formula  system  functional  remark  mean energy of reaction for building up this coverage from zero [eV]  interval-averaged reaction energy (coverage from 7.7/nm² to the current coverage) [eV]
initially bare a-InGaZnO₄ with 12.0 HF adsorbed per nm²  reaction HF(g) → HF(surface, split or whole), 1.16 nm^2 surface supercell  r2SCAN+rVV10  not checked against measurements; a rebuilt layer, which a real surface needn't reach; one patch of a glass that a learned potential made  -1.49  -1.09